First-principles data

rhombohedral AuSbTe₂ (space group R3m, #160), -1.5% (0001) biaxial strain | r2SCAN meta-GGA | DOS near E_F (about ±0.2 eV) 0.559 states/eV per atom | average Fermi velocity 8.377 10⁵ m/s
rhombohedral InAgTe₂ (space group R3m, #160) | DFT-LDA | DOS near E_F (about ±0.2 eV) 0.513 states/eV per atom | average Fermi velocity 5.916 10⁵ m/s
ordered NbSe₀.₅Te₁.₅, two-dimensional structure, uniaxial strain of +0.8% parallel to the shortest primitive vector | r2SCAN meta-GGA | DOS near E_F (about ±0.2 eV) 0.686 states/eV per atom | E_strain 0.402 meV/atom | 2D uniaxial stress σ (positive in tension) 0.589 N/m
WTa6 (space group Fmmm) | DFT (PBEsol) | DOS near E_F (about ±0.2 eV) 1.160 states/eV per atom
tetragonal CuAl (space group P4/mmm, #123), +0.75% (001) biaxial strain | vdW-DF-cx | DOS near E_F (about ±0.2 eV) 0.317 states/eV per atom | average Fermi velocity 9.492 10⁵ m/s | E_strain 0.639 meV/atom | average in-plane stress (tensile positive) 0.987 GPa
orthorhombic WTi (space group Cmmm, #65), under uniaxial strain of +3% in the [010] direction, other dimensions fixed | DFT (PBE) | DOS near E_F (about ±0.2 eV) 1.413 states/eV per atom | average Fermi velocity 3.876 10⁵ m/s | E_strain 12.57 meV/atom | tension-positive uniaxial stress 8.654 GPa
SrCoNO2 (space group P4/mmm), +2.4% uniaxial strain along [110] | WC | DOS near E_F (about ±0.2 eV) 0.706 states/eV per atom | highest spin magnetic moment among all atomic sites 0.486 Bohr magnetons
monoclinic NbTiGe₂Si₂ (space group C2, #5), -0.8% (100) biaxial strain | revPBE | DOS near E_F (about ±0.2 eV) 0.286 states/eV per atom
La2TiRuO6 (space group P4/mmm) | RPBE | DOS near E_F (about ±0.2 eV) 0.241 states/eV per atom
monoclinic ordered Al₂Se₁.₅Te₁.₅ (space group P2/m, #10), +1% (001) biaxial strain | DFT-LDA | DOS near E_F (about ±0.2 eV) 0.200 states/eV per atom
MoReSe4 (space group P-6m2), on the lattice of MoReS4 | vdW-DF | DOS near E_F (about ±0.2 eV) 0.450 states/eV per atom
tetragonal SnPbBa₂O₆ (space group P4/mmm, #123), +1.5% strain applied along the [100] axis | DFT (PBE) (remark: doubtful) | DOS near E_F (about ±0.2 eV) 0.063 states/eV per atom
tetragonal CuO (space group P4₂/mmc, #131), +1% (001) biaxial strain | PBE+D3(BJ) | DOS near E_F (about ±0.2 eV) 0.560 states/eV per atom | average Fermi velocity 2.939 10⁵ m/s
rhombohedral Ga₃In₂NAs₄ (space group R3m, #160) | r²SCAN+rVV10 | DOS near E_F (about ±0.2 eV) 0.075 states/eV per atom
orthorhombic CoFeB (space group Fmmm, #69), (100) biaxial strain, ε_∥ = +1.6%, ε_⊥ = 0 | DFT (PBEsol) | DOS near E_F (about ±0.2 eV) 0.786 states/eV per atom | electron spin polarization in an energy window around E_F -17.95 % | highest spin magnetic moment among all atomic sites 1.860 Bohr magnetons | average in-plane stress (tensile positive) 9.964 GPa
Se (space group C2/m), at 2 GPa | DFT (PBE) (remark: doubtful) | DOS near E_F (about ±0.2 eV) 0.175 states/eV per atom
Si2CGe (space group Pmn21), -2.25% biaxial strain in the (001) plane | DFT-LDA | DOS near E_F (about ±0.2 eV) 0.137 states/eV per atom
hexagonal Ru₂B₃ (space group P6₃/mmc, #194), +1% (0001) biaxial strain | DFT-LDA | DOS near E_F (about ±0.2 eV) 0.201 states/eV per atom | E_strain 3.633 meV/atom | average in-plane stress (tensile positive) 6.262 GPa
rhombohedral BiSe₃ (space group R3m, #160) | DFT (PBE) | DOS near E_F (about ±0.2 eV) 0.700 states/eV per atom | average Fermi velocity 6.193 10⁵ m/s
fcc Ir (space group Fm-3m) | RPBE | DOS near E_F (about ±0.2 eV) 0.981 states/eV per atom | average Fermi velocity 7.485 10⁵ m/s
trigonal Co₃CdO₄ (space group P3m1, #156) | revPBE (remark: doubtful) | DOS near E_F (about ±0.2 eV) 0.380 states/eV per atom | electron spin polarization in an energy window around E_F -83.12 %
monoclinic PdTiSi₂ (space group P2₁/m, #11), +2.4% (100) biaxial strain | TPSS | DOS near E_F (about ±0.2 eV) 0.338 states/eV per atom
orthorhombic WTaSi₄ (space group Cmmm, #65), -0.75% strain applied along the [001] axis | AM05 | DOS near E_F (about ±0.2 eV) 0.237 states/eV per atom
ZrTa2N3 (space group P-3m1) | RPBE | DOS near E_F (about ±0.2 eV) 0.363 states/eV per atom
cubic PbInNb₆ (space group Pm3̄, #200) | DFT (PBEsol) | DOS near E_F (about ±0.2 eV) 1.476 states/eV per atom
rhombohedral FeMgO₂ (space group R3̄m, #166), +3% strain applied along the [11̄00] axis | optB86b-vdW | DOS near E_F (about ±0.2 eV) 0.469 states/eV per atom | average Fermi velocity 1.915 10⁵ m/s | electron spin polarization in an energy window around E_F -100 % | highest spin magnetic moment among all atomic sites 3.551 Bohr magnetons
rhombohedral Ti₂Hf₂C₃N (space group R3m, #160), -1.6% strain applied along the [11̄00] axis | DFT (PBE) | DOS near E_F (about ±0.2 eV) 0.185 states/eV per atom | E_strain 4.106 meV/atom | tension-positive uniaxial stress -7.285 GPa
tetragonal Fe₂YB₂ (space group I4/mmm, #139), (100) biaxial strain, ε_∥ = -4.5%, ε_⊥ = 0 | DFT-LDA | DOS near E_F (about ±0.2 eV) 0.749 states/eV per atom | electron spin polarization in an energy window around E_F -42.82 % | highest spin magnetic moment among all atomic sites 0.862 Bohr magnetons
rhombohedral MgCuSe₂ (space group R3m, #160), -1% strain applied along the [0001] axis | r2SCAN meta-GGA | DOS near E_F (about ±0.2 eV) 0.591 states/eV per atom | average Fermi velocity 3.577 10⁵ m/s
rhombohedral InCuAsCl (space group R3m, #160) | PBEsol+D3(BJ) (remark: doubtful) | DOS near E_F (about ±0.2 eV) 0.461 states/eV per atom
monoclinic Sn₃Hg₃Ni₄ (space group P2/m, #10), (001) biaxial strain, ε_∥ = +1.5%, ε_⊥ = 0 | DFT (PBE) | DOS near E_F (about ±0.2 eV) 0.529 states/eV per atom | E_strain 4.801 meV/atom | average in-plane stress (tensile positive) 2.789 GPa
cubic InTlK₂ (space group F4̄3m, #216) | DFT (PBE) | DOS near E_F (about ±0.2 eV) 0.258 states/eV per atom | average Fermi velocity 5.498 10⁵ m/s